InGaZnO4 in the amorphous state, Ga atom (bonded to 4 O; 2.99 Å from the defect) at an O vacancy holding one H (charge -1; as H on metal; the missing O was bonded to 1 In and 2 Zn; nearest metals Zn at 1.9 Å, In at 2.2 Å, Zn at 2.4 Å, Ga at 3.0 Å and Zn at 3.5 Å); r²SCAN (remark: such values missed their lab check; a learned potential made the glass; metals trap two of the electrons, and in HSE06 such forms are almost never as stable as charge +1); quadrupole coupling C_Q of ⁷¹Ga: 15.6 MHz; field-gradient asymmetry η: 0.23
reaction N2* → 2 N* on Al-terminated θ-CuAl2(001); optB88-vdW//rev-vdW-DF2 (remark: the same calculation in rev-vdW-DF2 missed its lab check; the surface itself rearranges); activation barrier from the adsorbed reactant: 0.70 eV
α-cristobalite SiO2(101) with 4.9 single silanols per nm², etch step (*O)3Zr(OH) + HCl(g) → (*O)3ZrCl + H2O(g) (HCl replacing OH; Zr in place of the reacting Si atom), 1.63 nm² cell; r2SCAN+rVV10 (remark: the saddle covers only a later part of the step; the saddle may be that of another motion); Zr-Cl distance at the transition state (a bond that the reaction forms): 2.40 Å; O-H distance at the transition state (a bond that the reaction forms): 0.97 Å; Cl-H distance at the transition state (a bond that the reaction breaks): 4.01 Å; Zr-O distance at the transition state (a bond that the reaction breaks): 3.97 Å
amorphous HfO2 film surface with an areal OH density of 6.7/nm², reaction O-H* + Hf(MeCp)2Me(OMe) → O-Hf(MeCp)2Me* + MeOH (Hf(MeCp)2Me(OMe) = methoxo(methyl)bis(methylcyclopentadienyl)hafnium) at a full inhibitor layer of bis(dimethylamino)dimethylsilane (bound by SiMe2(NMe2)2 + H* → SiC4H12N* + C2H7N; 1.7 per nm²), supercell area of 1.19 nm²; rev-vdW-DF2//r2SCAN+rVV10 (remark: not checked against measurements; a surface atom is drawn up, over an unknown barrier; from a constrained structure, not a true saddle; one patch of a glass that a learned potential made); transition-state energy (relative to the separated reactants): 1.37 eV; activation barrier (from the adsorbed state): 1.94 eV; shift of the transition-state energy by the inhibitor (inhibited less uninhibited surface, each at its best site): 1.86 eV
defect complex of Hf_In and H near the interface of amorphous HfO2 on amorphous In3GaZn2O8, d_int = 3.1 Å (in a-In3GaZn2O8, from interface #1); HSE06 (remark: one site in one model; shallow levels aren't counted); stable charge across the gap of amorphous In3GaZn2O8: 2 e
the gas-phase ion-pair formation e⁻ + SiFClBrI → SiFClBr⁺ + I⁻ + e⁻; CCSD(T)//ωB97X-D3(BJ) (remark: not checked against measurements); thermochemical threshold energy at 0 K: 8.18 eV
unsupported (10-10) slab of corundum-type α-Al2O3 (space group R-3c) containing 12 cation layers, indexing cell 4.8 Å × 4.8 Å × 13.0 Å, H2O uptake of 9 per 62 Å² per side; r2SCAN+rVV10 (remark: not checked against measurements); mean cation Bader charge in cation layer 1 (counted from the surface, mean of both faces): 2.52 e; mean cation Bader charge in cation layer 2 (counted from the surface, mean of both faces): 2.52 e; mean cation Bader charge in cation layer 3 (counted from the surface, mean of both faces): 2.52 e; mean cation Bader charge in cation layer 4 (counted from the surface, mean of both faces): 2.52 e; mean cation Bader charge in cation layer 5 (counted from the surface, mean of both faces): 2.52 e; mean cation Bader charge in cation layer 6 (counted from the surface, mean of both faces): 2.52 e
(101)[010] symmetric tilt boundary of C11b-MoSi2; RPBE (remark: not checked against measurements; the cut leaves faces that lie above the crystal's plain ones); work of separation: 4.22 J/m²
polar orthorhombic (Pca21) HfO2 with Gd on 6.25% of the cation sites and compensating vacancies on 1.56% of the O sites, (111) film at +2% biaxial strain, one quasi-random Hf30Gd2O63 cell; r2SCAN+rVV10; density: 10.095 g/cm³; effective polar phonon frequency: 275 cm-1
bare AlN (10-10) substrate, C atom (bonded to 2 O, and to N of the surface) of intact adsorbed CO2, θ = 1.08 nm⁻²; PBEsol ΔSCF on r2SCAN+rVV10 geometries (remark: not checked against measurements; less sure, as electrons probably drifted into a level that the hole pulls down); core-level C 1s binding-energy shift (relative to C bonded to 2 O in gaseous CO2): -3.35 eV
Si0.5Ge0.5(100)-2×1 with 1 ML of H (one on every dimer atom), O atom (bonded to O, and to Si of the surface; one of 2 alike) of intact adsorbed O3, θ = 0.82 nm⁻²; r2SCAN on r2SCAN+rVV10 geometries (remark: one random arrangement of the alloy; at best metastable, as a reacted form is lower; a bond of the surface opens); Bader charge of O (ground state): -0.81 e
gaseous Bi(NH2)3, name: triamidobismuth; PBE0-D3(BJ)//ωB97X-D3(BJ) (remark: not checked against measurements); vertical ionization energy: 8.20 eV; adiabatic ionization energy: 7.95 eV